First-principles data

DFT-r2SCAN gives polar o-ZrO2 with 12.5% of the cations replaced by Sc and 3.12% of the O sites left vacant as compensation (one Zr28Sc4O62 quasi-random supercell as a single-domain (001) film, equibiaxial strain of +2%, Voigt axes set with 1 on the long axis and 3 on the polarization vector counted from the fluorite structure) (remark: not checked against measurements; the polar phase is strongly distorted) a piezoelectric constant d33,f of a clamped film (along its normal) of -4.51 pm/V. DFT (LDA) gives polar Pca2₁ HfO2 with cation-site fractions of 9.38% Y and 9.38% V (fully relaxed, one Hf26Y3V3O64 special quasirandom structure (SQS), single-domain, x_1 along the long axis and x_3 along P, with P referenced to fluorite) (remark: not checked against measurements) a piezoelectric constant d33,f of a clamped film (along c) of -4.35 pm/V.